Calculated properties

At the ωB97M-V//ωB97X-D3(BJ) level, dissociative electron attachment to gas-phase Cr(CO)₄(N₂) producing Cr(CO)₃(N₂)⁻ and CO (remark: not checked against measurements; the double hybrid and the other functionals disagree) shows a 0 K thermochemical limit for the reaction of 0.16 eV.

According to ωB97M-V//ωB97X-D3(BJ), the gas-phase ion-pair formation e⁻ + WCl5(OtBu) → WCl5⁻ + OtBu⁺ (rearranged) + e⁻ (remark: not checked against measurements; far from the other functionals) has a 0 K thermochemical limit for the reaction of 5.06 eV.

According to CCSD(T)//ωB97X-D3(BJ), the gas-phase dissociative electron attachment e⁻ + GeCl2(OEt) → GeCl2 + OEt⁻ (remark: not checked against measurements) has a 0 K thermochemical limit for the reaction of 0.11 eV.

At the CCSD(T)//ωB97X-D3(BJ) level, the gas-phase ion-pair formation e⁻ + SnH2(NMe2) → SnH2⁻ + NMe2⁺ (rearranged) + e⁻ (remark: not checked against measurements) shows a 0 K thermochemical limit for the reaction of 6.18 eV.

According to PBE0-D3(BJ)//ωB97X-D3(BJ), the gas-phase ion-pair formation e⁻ + TeCl(OtBu) → Te(OtBu)⁺ + Cl⁻ + e⁻ (remark: not checked against measurements) has a 0 K thermochemical limit for the reaction of 7.13 eV.

At the CCSD(T)//ωB97X-D3(BJ) level, the gas-phase dissociative electron attachment e⁻ + SiCl3(OtBu) → SiCl3 + OtBu⁻ (remark: not checked against measurements) shows a 0 K thermochemical limit for the reaction of 3.33 eV.

At the ωB97M-V//ωB97X-D3(BJ) level, the gas-phase dissociative electron attachment e⁻ + CoFCl(tmeda) → CoCl(tmeda) + F⁻ (tmeda: tetramethylethylenediamine) (remark: not checked against measurements) shows a 0 K thermochemical limit for the reaction of 1.81 eV.

According to B2GP-PLYP-D3(BJ)//ωB97X-D3(BJ), the gas-phase dissociative electron attachment e⁻ + YCl2(NiPr2) → YCl(NiPr2)⁻ (rearranged) + Cl (remark: not checked against measurements) has a 0 K thermochemical limit for the reaction of 4.56 eV.

According to CCSD(T)//ωB97X-D3(BJ), the gas-phase ion-pair formation e⁻ + PhCF3 → Ph⁺ + CF3⁻ + e⁻ (parent molecule: trifluoromethylbenzene) (remark: not checked against measurements) has a 0 K thermochemical limit for the reaction of 11.23 eV.

At the r²SCAN-D4//ωB97X-D3(BJ) level, the gas-phase dissociative ionization e⁻ + Cu(nacnac)(N2) → Cu(nacnac) + N2⁺ + 2 e⁻ (nacnac: N,N'-dimethyl-2,4-pentanediiminato) (remark: not checked against measurements) shows a 0 K thermochemical limit for the reaction of 16.48 eV.

At the r²SCAN-D4//ωB97X-D3(BJ) level, the gas-phase dissociative ionization e⁻ + PH2(SMe) → PH2 + SMe⁺ (rearranged) + 2 e⁻ (remark: not checked against measurements) shows a 0 K thermochemical limit for the reaction of 10.57 eV.

According to B2GP-PLYP-D3(BJ)//ωB97X-D3(BJ), the gas-phase dissociative ionization e⁻ + Si(OMe)3(Me-amd) → Si(OMe)2(Me-amd) + OCH3⁺ (rearranged) + 2 e⁻ (Me-amd: N,N'-dimethylacetamidinato) (remark: not checked against measurements) has a 0 K thermochemical limit for the reaction of 11.93 eV.

According to B2GP-PLYP-D3(BJ)//ωB97X-D3(BJ), the gas-phase dissociative electron attachment e⁻ + AlCl2(iPr-amd) → AlCl(iPr-amd) + Cl⁻ (iPr-amd: N,N'-diisopropylacetamidinato) (remark: not checked against measurements) has a 0 K thermochemical limit for the reaction of 1.86 eV.

At the CCSD(T)//ωB97X-D3(BJ) level, the gas-phase dissociative ionization e⁻ + GeCl2(SMe2) → GeCl(SMe2) + Cl⁺ + 2 e⁻ (remark: not checked against measurements) shows a 0 K thermochemical limit for the reaction of 16.90 eV.

At the ωB97M-V//ωB97X-D3(BJ) level, the gas-phase ion-pair formation e⁻ + RhCp(NCMe) → RhCp⁻ + MeCN⁺ + e⁻ (NCMe: acetonitrile) (remark: not checked against measurements) shows a 0 K thermochemical limit for the reaction of 12.67 eV.

According to ωB97M-V//ωB97X-D3(BJ), the gas-phase dissociative ionization e⁻ + Pt(C2Me2)(CO)2 → Pt(C2Me2)(CO) + CO⁺ + 2 e⁻ (C2Me2: 2-butyne) (remark: not checked against measurements) has a 0 K thermochemical limit for the reaction of 15.51 eV.

At the ωB97M-V//ωB97X-D3(BJ) level, the gas-phase dissociative electron attachment e⁻ + ZrH(vinyl)3 → Zr(vinyl)3⁻ (rearranged) + H (remark: not checked against measurements; a ground state's spin is unsure) shows a 0 K thermochemical limit for the reaction of 2.68 eV.

According to CCSD(T)//ωB97X-D3(BJ), the gas-phase dissociative ionization e⁻ + SiF2(OSiMe3) → SiF(OSiMe3) + F⁺ + 2 e⁻ (remark: not checked against measurements) has a 0 K thermochemical limit for the reaction of 21.90 eV.

According to CCSD(T)//ωB97X-D3(BJ), the gas-phase ion-pair formation e⁻ + SiF3(OtBu) → SiF2(OtBu)⁺ + F⁻ + e⁻ (remark: not checked against measurements) has a 0 K thermochemical limit for the reaction of 11.20 eV.

According to ωB97M-V//ωB97X-D3(BJ), the reaction BCl₂(NC₄H₈)(g) + e⁻ → BCl₂(g) + NC₄H₈⁻(g) (ligand: pyrrolidino) (remark: not checked against measurements) has a 0 K thermochemical limit for the reaction of 4.97 eV.

At the ωB97M-V//ωB97X-D3(BJ) level, the gas-phase electron-impact dissociative ionization Cr(CO)₄(OH₂) + e⁻ → H₂O⁺ + Cr(CO)₄ + 2e⁻ (remark: not checked against measurements) shows a 0 K thermochemical limit for the reaction of 13.45 eV.

According to PBE0-D3(BJ)//ωB97X-D3(BJ), the gas-phase dissociative ionization e⁻ + YCl3(NMe3) → YCl3⁺ + NMe3 + 2 e⁻ (remark: not checked against measurements) has a 0 K thermochemical limit for the reaction of 12.12 eV.

At the B2GP-PLYP-D3(BJ)//ωB97X-D3(BJ) level, the gas-phase dissociative ionization e⁻ + Cr(C2Me2)(CO)4 → Cr(CO)4⁺ + MeC≡CMe + 2 e⁻ (C2Me2: 2-butyne) (remark: not checked against measurements; a ground state's spin is unsure) shows a 0 K thermochemical limit for the reaction of 10.11 eV.

According to r²SCAN-D4//ωB97X-D3(BJ), the gas-phase dissociative electron attachment e⁻ + AsH2(NiPr2) → AsH(NiPr2) + H⁻ (remark: not checked against measurements) has a 0 K thermochemical limit for the reaction of 1.95 eV.